Q: What does r2SCAN+D4 give for TbB(0001) surface (No. 166)?
A: The surface energy γ is 0.9 J/m².

Q: What does r2SCAN+rVV10 give for In₂₃Se₂₈(201) surface (No. 8)?
A: The surface energy γ is 0.4 J/m².

Q: What does r²SCAN give for Mn₂YbSb₂(10-12) surface (No. 164)?
A: The surface energy γ is 0.7 J/m².

Q: What does r²SCAN give for ZnIrTi(10-13) surface (No. 194)?
A: The surface energy γ is 1.7 J/m².

Task: estimate the r²SCAN result for Zn₂Pd₃Ba(20-21) surface (No. 191).
Answer: surface energy γ 1.1 J/m²

Q: What does r²SCAN give for PtY₃Ge₂(101) surface (No. 62)?
A: The surface energy γ is 1.1 J/m².

Task: estimate the r²SCAN result for Ag₅SiO₄(101) surface (No. 58).
Answer: surface energy γ 0.6 J/m²

Q: What does r²SCAN give for LuSmO₃(100) surface (No. 62)?
A: The surface energy γ is 1.3 J/m².

Task: estimate the r²SCAN result for Sc₃AsTe₃(100) surface (No. 11).
Answer: surface energy γ 0.3 J/m²

Task: estimate the r²SCAN result for MgAg₂₆F₂₇(110) surface (No. 225).
Answer: surface energy γ 0.5 J/m²

Q: What does r²SCAN give for the (20-1) surface of La6Rh3Au (P21/m)?
A: The surface energy γ is 0.6 J/m².

Task: estimate the r2SCAN+rVV10 result for BiAl₈As₇(110) surface (No. 216).
Answer: surface energy γ 0.9 J/m²